Calculated properties

1. Cd1 Li2 Se4 Si1 (space group I4̄), uniaxial [100] strain of -1.6%: HSE06 calculated E_g 3.46 eV
2. chalcopyrite AgTlSe₂: PET-OMAD-S (machine-learned potential) (remark: without LO-TO splitting) top zone-centre optical mode 177 cm-1
3. Al1 As1 Ga2 P2 (space group I4̄m2), under an applied pressure of 4 GPa: HSE06 calculated E_g 2.05 eV
4. In2AlBAs4 (space group Amm2): r²SCAN average volume per atom 23.0 Å³/atom
5. B1 Ca1 Li1 N2 (space group I4̄m2): PBE0 average volume per atom 16.2 Å³/atom
6. Bi1 Te4 Tl3 (space group I4/mmm): r2SCAN+SOC E_f -0.21 eV/atom
7. NaCaBN2 (space group I-4m2): PBEsol (remark: doubtful) hole effective mass (harmonic mean over directions) 3.602 mₑ
8. Ca1 O6 Si1 Te1 (space group P6̄c2): r²SCAN E_f -2.30 eV/atom
9. Au2 Cu1 Ni1 Sn2 (space group Immm), uniaxial [001] strain of +0.75%: AM05 calculated E_g 0.00 eV
10. O6 Pb1 Pt1 Sb1 (space group P312): r²SCAN volumetric mass density 8.519 g/cm^3, average nearest-neighbor distance ⟨d_NN⟩ 2.044 Å, unit-cell parameter a 5.284 Å, cell parameter along the c axis 4.997 Å, average distance from the Sb site to its 6 nearest neighbors 2.003 Å
11. ordered Cs₀.₅Rb₀.₅Se (space group Pmc2₁): r²SCAN E_f -1.12 eV/atom
12. Cu3 Hf1 Se4 (space group P4̄3m): HSE06 calculated E_g 0.00 eV
13. ordered Sn₀.₅Si₀.₅O₂ (space group Cmmm), under an applied pressure of 10 GPa: GW (G0W0 from HSE06) calculated minimum vertical band gap 5.677 eV
14. Cd2 K2 Sn1 Te4 (space group C2/m): r²SCAN lowest Γ-point phonon frequency excluding acoustic modes (imaginary reported as negative) 22.93 cm-1, ε_∞ (isotropic average) 7.305, n_avg (long-wavelength limit, mean over directions) 2.703
15. Cu4 Sc1 Y3 (space group P4/mmm), lattice fixed to that of Y₃ScIr₄: LDA mean density of states in a window of roughly ±0.2 eV centred on E_F 0.663 states/eV per atom
16. Cu1 Pd2 Sn4 (space group R3̄m): PBEsol lowest Γ-point phonon frequency excluding acoustic modes (imaginary reported as negative) 52.99 cm-1